Compound; Case; Functional; Remark; Result
elementary step cyclo[CH(SiI)CHCHCHCH]_ads → Cp_ads + SiI_ads at the silicon-terminated CoSi2(111) surface; -; r2SCAN+rVV10//rev-vdW-DF2; the same calculation in rev-vdW-DF2 missed its lab check; activation energy from the adsorbed reactant 0.64 eV
the reaction Al(CH3)F* → Al(CH3)* + F* on Al/Rh-terminated RhAl(110); -; rev-vdW-DF2; this method missed its lab check; activation energy from the adsorbed reactant 0.77 eV
dissociation of adsorbed CHCHCHCH into adsorbed CHCHCHC and H on Mo(110); -; RPBE//rev-vdW-DF2; -; activation energy from the adsorbed reactant 0.55 eV
the reaction SiF3* → SiF2* + F* on Si-terminated hexagonal MoSi2(10-11); -; optB88-vdW//rev-vdW-DF2; the same calculation in rev-vdW-DF2 missed its lab check; activation energy from the adsorbed reactant 0.08 eV
reaction Si2Cl6* → 2 SiCl3* on Si-terminated C54-TiSi2(111); -; r2SCAN+rVV10//rev-vdW-DF2; "the same calculation in rev-vdW-DF2 missed its lab check; only an estimate, as no saddle converged"; "activation energy from the adsorbed reactant 1.19 eV; energy of the activated complex relative to the reactant in the gas phase 0.70 eV"
the reaction CH3C(CH)O* → CH3C(C)O* + H* on Co(0001); -; RPBE//rev-vdW-DF2; -; activation energy from the adsorbed reactant 0.64 eV
the reaction CH3C(C)CH* → CH3CC* + CH* on Ru(10-11); -; RPBE//rev-vdW-DF2; -; activation energy from the adsorbed reactant 0.66 eV
elementary step SiHOH* + * → OH* + SiH* on W(110); -; r2SCAN+rVV10//rev-vdW-DF2; the same calculation in rev-vdW-DF2 missed its lab check; activation energy from the adsorbed reactant 0.83 eV
the reaction CH3NH2* → CH3* + NH2* on Al-terminated RuAl(100); -; optB88-vdW//rev-vdW-DF2; "the same calculation in rev-vdW-DF2 missed its lab check; the program warned about an electronic state"; activation energy from the adsorbed reactant 1.73 eV
dissociation of adsorbed PF2 into PF* and F* on Si-terminated NiSi2(111); -; optB88-vdW//rev-vdW-DF2; the same calculation in rev-vdW-DF2 missed its lab check; activation energy from the adsorbed reactant 0.70 eV
the reaction (Cp)* → cyclo[CCHCHCHCH]* + H* on Si-terminated NbSi2(10-12); -; r2SCAN+rVV10//rev-vdW-DF2; the same calculation in rev-vdW-DF2 missed its lab check; activation energy from the adsorbed reactant 1.01 eV
surface reaction CH2CCH2(a) → CH2C(a) + CH2(a) over Ni-terminated Ni2Si(100) (δ phase, axes b < a < c); -; rev-vdW-DF2; this method missed its lab check; "activation energy from the adsorbed reactant 1.00 eV; energy of the activated complex relative to the reactant in the gas phase -0.76 eV"
surface reaction Ti(CH3CH(CH2)CH3)Br3(ads) → TiBr3(ads) + CH3CH(CH2)CH3(ads) on Al-terminated γ-TiAl(110); -; rev-vdW-DF2; this method missed its lab check; activation energy from the adsorbed reactant 0.39 eV
decomposition of surface-bound Si2H6 to 2 surface-bound SiH3 fragments on the Cu(111) facet; -; RPBE//rev-vdW-DF2; "an adsorbate has partly split; it probably has a faster way to split"; activation energy from the adsorbed reactant 0.06 eV
dissociation of adsorbed CH3C(O)CHCHCHCH into adsorbed CH3C(O)CHCHCHC and H on Rh(211); -; optB88-vdW//rev-vdW-DF2; the same calculation in rev-vdW-DF2 missed its lab check; activation energy from the adsorbed reactant 0.40 eV
Ta(NH)Br5* dissociation to Ta(NH)Br4* + Br* over ε-TaN(10-11) with N termination; -; r2SCAN+rVV10//rev-vdW-DF2; the same calculation in rev-vdW-DF2 missed its lab check; activation energy from the adsorbed reactant 0.02 eV
reaction IrCp(CO)2* → Ir(CO)2* + (Cp)* on Al/Ir-terminated IrAl(110); -; RPBE//rev-vdW-DF2; DFT didn't follow the whole path; "activation energy from the adsorbed reactant 0.89 eV; energy of the activated complex relative to the reactant in the gas phase -0.34 eV"
the reaction C2H2* → 2 CH* on Ir(111) precovered with 15.5 Zn per nm²; 1.03 nm² cell; r2SCAN+rVV10//rev-vdW-DF2; "the same calculation in rev-vdW-DF2 missed its lab check on clean surfaces' barriers; the saddle has no imaginary mode on a rigid slab"; "activation energy from the adsorbed reactant 2.25 eV; transition-state energy relative to the separately adsorbed products 0.33 eV; energy of the activated complex relative to the reactant in the gas phase 1.16 eV"
the reaction MoO2(NH2)Br* → MoO2(NH2)* + Br* on Mo/N-terminated β-Mo2N(001); -; optB88-vdW//rev-vdW-DF2; the same calculation in rev-vdW-DF2 missed its lab check; activation energy from the adsorbed reactant 0.24 eV
the reaction SiClF* → SiF* + Cl* on Ni/Si-terminated NiSi(010) (axes b < a < c); -; optB88-vdW//rev-vdW-DF2; "the same calculation in rev-vdW-DF2 missed its lab check; the surface itself rearranges"; activation energy from the adsorbed reactant 0.41 eV
the reaction OSiO* → SiO* + O* on Al/Co-terminated CoAl(110); -; rev-vdW-DF2; this method missed its lab check; activation energy from the adsorbed reactant 0.47 eV
NO* → N* + O* on Al-terminated Al3Ta(110); -; rev-vdW-DF2; this method missed its lab check; activation energy from the adsorbed reactant 0.22 eV
the reaction MoO(OH)* → MoO2* + H* on Si-terminated Mo3Si(110); -; optB88-vdW//rev-vdW-DF2; the same calculation in rev-vdW-DF2 missed its lab check; activation energy from the adsorbed reactant 0.97 eV
reaction P2* → 2 P* on Si-terminated MnP-type RhSi(011) (axes b < a < c); -; RPBE//rev-vdW-DF2; -; activation energy from the adsorbed reactant 0.29 eV